Simulation summary

tetragonal Mg5Pd4Pt (space group P4/mmm), +1.12% shear strain between [100] and [001] by mBEEF (remark: doubtful) => DOS near EF (about ±0.2 eV) 0.235 states/eV per atom